Calculated properties

reaction Rh(C2H4)2(Cp)* + O* → Rh(C2H4)2* + cyclo[CH(O)CHCHCHCH]* on Rh(100)
functional: optB88-vdW//rev-vdW-DF2
remark: the same calculation in rev-vdW-DF2 missed its lab check; an adsorbate's ring lies on the surface, and has nearly left its metal; the saddle is only one stage's, and another may be higher; DFT didn't follow the whole path
reaction barrier referenced to the separately adsorbed reactants: 1.26 eV

ALD surface step CH3OH* + F* → CH3O* + HF* on Ru(0001) with 11.8 nm⁻² of preadsorbed F, 1.02 nm² surface supercell
functional: optB88-vdW//rev-vdW-DF2
remark: the same calculation in rev-vdW-DF2 missed its lab check on clean surfaces' barriers; only an estimate, as no saddle converged
reaction barrier referenced to the separately adsorbed reactants: 0.98 eV

reaction HI* + O* → OH* + I* on Al/Cu-terminated η2-CuAl(001) (axes b < c < a)
functional: rev-vdW-DF2
remark: this method missed its lab check
reaction barrier referenced to the separately adsorbed reactants: 0.30 eV

reaction TiCpCl3* + SiH3* → TiCpCl2* + SiH3Cl* on Si-terminated C49-TiSi2(021) (axes a < c < b)
functional: optB88-vdW//rev-vdW-DF2
remark: the same calculation in rev-vdW-DF2 missed its lab check; an adsorbed state has a lower form, perhaps behind a barrier; a lower minimum lies just before the saddle; only an estimate, as no saddle converged
reaction barrier referenced to the separately adsorbed reactants: 1.16 eV

the reaction AlF* + H* → Al* + HF* on Al/Ru-terminated RuAl(110)
functional: rev-vdW-DF2
remark: this method missed its lab check; the top lies below the separated reactants or products
reaction barrier referenced to the separately adsorbed reactants: 2.26 eV

ALD surface step HCOOH* + F* → HCOO* + HF* on Ir(211) with 12.8 nm⁻² of preadsorbed F, 1.09 nm² surface supercell
functional: r2SCAN+rVV10//rev-vdW-DF2
remark: the same calculation in rev-vdW-DF2 missed its lab check on clean surfaces' barriers; the layer rearranges into a higher form than its reference, and a lower one may exist
reaction barrier referenced to the separately adsorbed reactants: 0.33 eV

reaction Al(N(CH3)2)3* + Ni(tmeda)Cl2* → Al(N(CH3)2)3Cl* + Ni(tmeda)Cl* on Al-terminated Ni2Al3(10-11), tmeda: tetramethylethylenediamine
functional: optB88-vdW//rev-vdW-DF2
remark: the same calculation in rev-vdW-DF2 missed its lab check; only an estimate, as no saddle converged
reaction barrier referenced to the separately adsorbed reactants: 4.42 eV

NH3* + I* → NH2* + HI* on Al/Cu-terminated θ-CuAl2(101)
functional: RPBE//rev-vdW-DF2
remark: only an estimate, as no saddle converged
reaction barrier referenced to the separately adsorbed reactants: 1.63 eV

Ni(CH3)Cl* + H* → NiCl* + CH4* on Al-terminated NiAl(100)
functional: optB88-vdW//rev-vdW-DF2
remark: the same calculation in rev-vdW-DF2 missed its lab check
reaction barrier referenced to the separately adsorbed reactants: 1.18 eV

the reaction TiCpCl3* + SiH3* → TiCpCl2* + SiH3Cl* on Si/Ti-terminated Ti5Si3(0001)
functional: optB88-vdW//rev-vdW-DF2
remark: the same calculation in rev-vdW-DF2 missed its lab check; the program warned about an electronic state
reaction barrier referenced to the separately adsorbed reactants: 2.13 eV

ALD surface step CH3OH* + F* → CH3O* + HF* on Mo(321) with 10.8 nm⁻² of preadsorbed F, 1.11 nm² surface supercell
functional: rev-vdW-DF2
remark: this method missed its lab check on clean surfaces' barriers
reaction barrier referenced to the separately adsorbed reactants: 0.30 eV
transition-state energy relative to the separately adsorbed products: 0.45 eV

the reaction Hf(N(CH3)2)3N* + H* → Hf(N(CH3)2)2N* + HN(CH3)2* on Hf/N-terminated HfN(100)
functional: RPBE//rev-vdW-DF2
remark: a much lower path may exist
reaction barrier referenced to the separately adsorbed reactants: 2.28 eV